According to r2SCAN+rVV10, monoclinic Zn2Cd2TeS3 in C2 has a formation energy from the elements of -0.76 eV/atom.